{"formula": "Tl3AsSe3", "sg": "R3m", "xc": "r2SCAN+rVV10", "crystallographic density Dx [g cm⁻³]": 7.63, "formation energy with respect to competing phases [meV/atom]": -24, "cohesive energy per atom [eV atom⁻¹]": 2.97, "lab value": "density = 7.83 g/cm³"}
{"formula": "TlMn2Cl6(10-12) surface", "sg": "P-31m", "xc": "r2SCAN+U+rVV10", "ionisation energy [eV]": 6.5}
{"formula": "PbMn4O8", "sg": "C2/m", "xc": "r2SCAN+U", "shear modulus [GPa]": 44, "tensile modulus [GPa]": 113}
{"formula": "CaNi2Sn(0001) surface", "sg": "P63/mmc", "case": "nonmagnetic calculation", "xc": "r2SCAN", "surface energy σ [J/m²]": 0.9}
{"formula": "PaZnGa(10-11) surface", "sg": "P63/mmc", "xc": "r2SCAN", "surface energy σ [J/m²]": 1.5}
{"formula": "SrIr2Si2", "sg": "I4/mmm", "xc": "revTPSS", "magnetization M [μB per atom]": 0.0}
{"formula": "W2NiP3", "sg": "C2/m", "xc": "r2SCAN, from the optical spectrum", "conduction-electron plasma energy [eV]": 2.84}
{"formula": "SrZnB2O5", "sg": "C2", "xc": "r2SCANh", "electronic part of the relative permittivity (εel)": 2.79, "lowest Γ-point optical vibrational wavenumber [1/cm]": 107, "highest zone-centre vibrational frequency including the LO shift [1/cm]": 1515}
{"formula": "Ru2MnAl", "sg": "Fm-3m", "xc": "time-dependent r2SCAN", "energy of the dominant peak in the electron energy-loss spectrum from time-dependent DFT [eV]": 26.7}
{"formula": "BaMn(AsO4)2", "sg": "C2/m", "xc": "r2SCAN+U", "cell volume per atom [Å^3/atom]": 14}
{"formula": "Ag2AlBSe4", "sg": "I-4", "xc": "r2SCAN's bands fitted to HSE06's (with spin-orbit coupling)", "energy gap Eg of the band structure used, at the HSE06+SOC level [eV]": 2.34}
{"formula": "Fe3Rh(311) surface", "sg": "P4/mmm", "xc": "r2SCAN", "workfunction [eV]": 4.2}